Calculated properties

crystal  system  method  remark  result
amorphous Ga2O3  O atom (bonded to 3 Ga; 3.19 Å from the defect) at an O vacancy holding one H (charge +1; as H on metal; the missing O was bonded to 3 Ga; nearest metals Ga at 1.8 Å, Ga at 2.2 Å, Ga at 2.3 Å, Ga at 3.1 Å and Ga at 3.6 Å)  r2SCAN  not checked against measurements; a learned potential made the glass; without the cell's charged background, about 0.2 eV higher per unit of positive charge; with the core hole its sign may differ  O 1s binding energy shift in the initial-state approximation, relative to the O mean in the pristine film 0.51 eV; defect-induced initial-state shift in the O 1s binding energy of the same atom 0.24 eV
pristine Mo(100) after an uptake of 15.2 S atoms nm⁻²  recoil ejection of S from the surface, S recoil perpendicular to and away from the surface, outermost site, 3 S–Mo surface bonds, cell area 0.79 nm², 0 K  r2SCAN  -  mean length of its S-Mo bonds to the surface before the kick 2.40 Å; net Bader charge of the kicked sulfur atom prior to recoil -0.62 e; mean partial charge from Bader analysis on the molybdenum attached to it before momentum transfer 0.78 e
1.56 at.% S-substituted Ge (Fd-3m, impurity density 6.8×10²⁰ cm⁻³)  periodically doped with neutral impurities, r2SCAN cell parameters from before doping, excluding SOC, CB edge read at the L point  TASK on r²SCAN geometries  not checked against measurements; a negative gap means that bands overlap; its carriers are neither clearly free nor bound  calculated bandgap from the top of the filled bands to the bottom of the empty bands in the doped cell, on the sampled k-mesh -0.217 eV
pseudomorphic Ge on Si(001)  Si atom (bonded to 1 H at 1.65 Å, 2 Si at 2.33 Å and 2 Ge at 2.37 to 2.57 Å; bonded to the added H; 1.0 Å into the Si from the interface) at interstitial H (charge -1; 1.9 Å into the Si from the interface) in a stack  HSE06 ΔSCF  atoms' shifts narrowly missed their lab check; one small model of the interface; the frozen core made Si's shifts 12% too large in test molecules  Si 2p BE shift (zero at the mean line inside defect-free Si) -0.40 eV
3R-moly disulfide  interstitial Au, μi = μi(pure element) for every species  r²SCAN+rVV10 with HSE06 band edges  a lower state may be missing; not checked against measurements  formation energy with the Fermi level at midgap 2.65 eV; defect charge state q (EF at midgap) 1 e
gas-phase adduct of Al(CH3O)F2 with CH3OH preceding protonolysis to Al(CH3O)2F and HF  2S+1 = 1  ωB97M-V//ωB97X-D3(BJ)  not checked against measurements  H − H(separated reactants) at 298 K -126.0 kJ/mol
amorphous In-Ga oxide (In:Ga = 1:5)  O atom (neighbours Ga at 1.86 Å (which has 4 O), Ga at 1.92 Å (3 O), Ga at 1.98 Å (5 O); 2.4 Å from the defect) at an O vacancy (charge 0; the missing O was bonded to 1 In and 2 Ga; nearest metals In at 1.4 Å, Ga at 1.5 Å, Ga at 2.5 Å, In at 3.4 Å and Ga at 3.6 Å)  LAK ΔSCF on r²SCAN geometries  not checked against measurements; a learned potential made the glass  O 1s chemical shift in binding energy, referenced to the average of all O sites in the defect-free film 0.10 eV
zero-bias MIM junction of FE ZrO2(001) (Pca2_1) with W(110) on both sides  8 cation planes thick, bcc W strained to fit the film, abrupt single-domain model, polarization counted from cubic fluorite, with 1/2 O removed and 1/2 N added for each outermost cation at its top interface, polarized away from the top interface  HSE06 band edges on the r²SCAN+rVV10 line-up  this method missed its lab check  Schottky barrier for electrons ΦBn (P away from the contact) 1.87 eV; n-type SBH (polarization into the interface) 2.31 eV; EF − EV at the interface that the polarisation points away from 3.68 eV; p-type SBH (polarization into the interface) 3.23 eV
a-InGaO (In:Ga = 1:1)  Ga atom (bonded to 5 O at 1.84 to 2.18 Å), non-defective cell, melt-quench realization 8  LAK on r²SCAN geometries  such values missed their lab check; a learned potential made the glass  nuclear quadrupole coupling constant C_Q of ⁷¹Ga 15.7 MHz
a regular Si-Si bond near the interface of SiO2 on Si0.75Ge0.25(001) strained to Si  1.6 Å into the Si0.75Ge0.25 from interface 1  HSE06  one site in one model; shallow levels aren't counted  stable charge from the valence band maximum to the conduction band minimum of Si0.75Ge0.25 0.00 e
reduced-density amorphous InGaZnO4 (ρ = 5.53 g cm⁻³)  O atom (neighbours Zn at 2.02 Å (which has 5 O), Zn at 2.06 Å (4 O), In at 2.17 Å (5 O), In at 2.22 Å (6 O)), quenched, defect-free, sample ID 6, 1 eV broadening applied, energy calibrant: measured ZnO peak  LAK with a full core hole on r²SCAN geometries  not checked against measurements; a learned potential made the glass  X-ray absorption cross-section σ at O K-edge peak 1 of 3 1.27 Mb; absolute height of the 2nd of 3 peaks in the oxygen K-edge absorption spectrum 0.72 Mb; oxygen K-edge X-ray absorption cross section at peak 3 of 3 0.46 Mb
V_N–H pair near the SiO2/GaN heterointerface on the polar faces  5.9 Å from the SiO2/N-face GaN(000-1) interface (interface 2), on the GaN side  r2SCAN  one site in one model; not checked against measurements  energy required to remove the H atom to a free neutral atom at fixed defect charge +1 1.39 eV; energy required to remove the H atom to a free neutral atom at fixed defect charge 0 2.33 eV; H binding energy relative to the gas-phase atom (positive when bound, electron chemical potential at the GaN CBM) 2.32 eV
amorphous InGaZnO_x (In/Ga/Zn molar ratio 2/1/1)  In atom (bonded to 6 O; 3.72 Å from the defect) at interstitial H (charge -1; as H on metal; nearest metals In at 1.8 Å, In at 2.7 Å, Zn at 2.8 Å, Zn at 2.9 Å and Zn at 3.5 Å)  r2SCAN  such values missed their lab check, which had only other elements; a learned potential made the glass; usually not the lowest form at this charge  ¹¹⁵In NQCC (C_Q) 111 MHz; quadrupolar asymmetry 0.86
a-GaZnO (Ga:Zn = 1:1)  Ga atom (bonded to 5 O; 2.62 Å from the defect) at interstitial H (charge +1; as a hydroxyl; nearest metals Zn at 2.3 Å, Ga at 2.3 Å, Zn at 2.4 Å, Ga at 2.6 Å and Ga at 2.6 Å)  HSE06 on r²SCAN geometries  such values missed their lab check; a learned potential made the glass  nuclear quadrupole coupling constant C_Q of ⁷¹Ga 21.3 MHz
gaseous Nb(O)Et3⁻  doublet, anion of: triethyloxoniobium  ωB97X-D3(BJ)  -  zero-point energy correction 5.232 eV
3C-carborundum  Pt on the Si site, lowest-energy structure taken separately for each charge  r2SCAN  the spin is unsure; not checked against measurements  relaxation volume ΔV_rel of the 0 charge state 6.8 Å^3; lowest (most negative or least positive) strain derivative of the formation energy among defect orientations, (001) biaxial tension, q = 0 -200 meV/%; largest (most positive or least negative) strain derivative of the formation energy among defect orientations, (001) biaxial tension, q = 0 -94 meV/%; minimum ∂E_form/∂ε over orientations, uniaxial tension along [110] with lateral relaxation, charge state 0 -106 meV/%; rate of change of the formation energy with uniaxial-stress tensile strain along [110], q = 0, highest value over orientations -50 meV/%